DFT results

r2SCAN run on Ca3O7Ru2 (I4/mmm) finished: modulus of rigidity = 76 GPa, Young's modulus = 197 GPa
r2SCAN run on Hf2Nb2Rh (I4/mmm) finished: modulus of rigidity = 57 GPa, Young's modulus = 154 GPa
r2SCAN+U run on CoFe8O16Zn3 (P-4m2) finished: modulus of rigidity = 75 GPa, Young's modulus = 197 GPa
r2SCAN+rVV10 run on Ga2O6Sr3 (R-3) finished: modulus of rigidity = 41 GPa, Young's modulus = 107 GPa
r2SCAN run on Nb2O6Y (C2/m) finished: modulus of rigidity = 58 GPa, Young's modulus = 151 GPa
r2SCAN run on Lu2Ni2GaGe3 (Immm) finished: modulus of rigidity = 59 GPa, Young's modulus = 152 GPa
r2SCAN run on NiTc3 (P6_3/mmc) finished: modulus of rigidity = 162 GPa, Young's modulus = 414 GPa
r2SCAN run on In4PtSr (Cmcm) finished: modulus of rigidity = 30 GPa, Young's modulus = 78 GPa
r2SCAN run on NpTaO4 (C2/c) finished: modulus of rigidity = 68 GPa, Young's modulus = 176 GPa
r2SCAN run on CrGe3Ti4 (P-31m) finished: modulus of rigidity = 84 GPa, Young's modulus = 207 GPa
r2SCAN run on CoNiGa2 (Fm-3m) finished: modulus of rigidity = 77 GPa, Young's modulus = 202 GPa
r2SCAN run on O5PaV (Pbcm) finished: modulus of rigidity = 66 GPa, Young's modulus = 174 GPa
r2SCAN run on Hg6TeTl2 (Fmmm) finished: modulus of rigidity = 4 GPa, Young's modulus = 12 GPa
r2SCAN run on EuO2Sr (R-3m) finished: modulus of rigidity = 63 GPa, Young's modulus = 155 GPa
r2SCAN run on Li5Mn6O12 (P1) finished: modulus of rigidity = 62 GPa, Young's modulus = 154 GPa
r2SCAN run on CdMn2O4 (I4_1/amd) finished: modulus of rigidity = 37 GPa, Young's modulus = 101 GPa
r2SCAN run on Co3Fe2Ge (P-3m1) finished: modulus of rigidity = 108 GPa, Young's modulus = 274 GPa
PBEsol run on CuIr2La6 (P-31m) finished: modulus of rigidity = 10 GPa, Young's modulus = 28 GPa
r2SCAN+rVV10 run on BZr2 (R-3m) finished: modulus of rigidity = 66 GPa, Young's modulus = 168 GPa
r2SCAN+rVV10 run on AlZn3Zr2 (R-3m) finished: modulus of rigidity = 77 GPa, Young's modulus = 190 GPa
r2SCAN+rVV10 run on Cs2NiS4Ta (C2/c) finished: modulus of rigidity = 9 GPa, Young's modulus = 23 GPa
r2SCAN+rVV10 run on AuGeTe (P2_13) finished: modulus of rigidity = 30 GPa, Young's modulus = 80 GPa
r2SCAN run on BiO7Ru2Y (Imma) finished: modulus of rigidity = 88 GPa, Young's modulus = 228 GPa
r2SCAN+rVV10 run on Ba3(BO3)As (P63/mmc) finished: modulus of rigidity = 31 GPa, Young's modulus = 77 GPa
r2SCAN run on Sr23YbZr4O32 (Cmmm) finished: modulus of rigidity = 59 GPa, Young's modulus = 146 GPa
r2SCAN run on LaNiSb (P63/mmc) finished: modulus of rigidity = 34 GPa, Young's modulus = 91 GPa
r2SCAN run on AlNaTe2 (I-42d) finished: modulus of rigidity = 8 GPa, Young's modulus = 21 GPa
r2SCAN run on ordered ZnSe0.75S0.25 (P-43m) finished: modulus of rigidity = 31 GPa, Young's modulus = 81 GPa
r2SCAN run on FePd23Sb12Te12 (R3) finished: modulus of rigidity = 28 GPa, Young's modulus = 77 GPa
r2SCAN run on Fe5Ni2Sb16Zn (P2/m) finished: modulus of rigidity = 45 GPa, Young's modulus = 112 GPa
r2SCAN run on B24IrTi11 (R-3m) finished: modulus of rigidity = 237 GPa, Young's modulus = 545 GPa
r2SCAN run on CaO9V4 (P4/n) finished: modulus of rigidity = 46 GPa, Young's modulus = 112 GPa